Simulation summary

r2SCAN (VASP, free layers: 2, k points: 12, layers: 4, spin orbit: True) gives oxygen on a monolayer of Ir on Ru on Ir(111) at +2% strain an O adatom adsorption energy (1/4 ML) of -1.73 eV and a wavenumber of the perpendicular mode of adsorbed O at 1/4 ML of 483 cm-1.
CCSD(T) (PySCF, basis: cc-pV(T+d)Z) gives the insertion of As(NH2) into H3Si-SiH3 a singlet–triplet gap of the inserting species of -25.57 kJ/mol.
r2SCAN (VASP, relaxed, cells: 2, spin orbit: False) predicts that Sb for Si in plane 2 (site 1, with 4 Si as neighbours) at a contact of amorphous Mo0.33Si0.67 on Si, sample 4 has an E_seg relative to the bulk of -0.7 eV, a change in electron Schottky barrier height of -0.324 eV and an added volume ΔV from the dopant of 8.31 Å^3.
a tunnelling model on HSE06+SOC gives substitutional B on Si site 5 (1 Ti and 4 Si neighbours) in plane 1 of the a-Ti0.50Si0.50/Si contact (wide sample 6) a log10 of the specific contact resistance in Ω cm² of -8.71.